[r²SCAN] Ba2MgB6O12 (R-3), evaluated at temperature T = 300 K: κL,a = 2.9 W m-1 K-1, κL,b = 2.9 W m-1 K-1, lattice thermal conductivity along [001] = 2.2 W m-1 K-1
[r2SCAN+U] Sr4FeRuO8 (Cmmm), evaluated at temperature T = 300 K: lattice thermal conductivity = 4.1 W m-1 K-1, phonon thermal conductivity of the isotopically pure crystal = 4.1 W m-1 K-1, κph with boundary scattering for 100 nm grains = 3.0 W m-1 K-1, lattice component of thermal diffusivity = 1.6 mm²/s, CV = 2.50 MJ/(m³ K), anharmonic phonon linewidth as a percentage of phonon frequency (weighted by heat capacity) = 3.4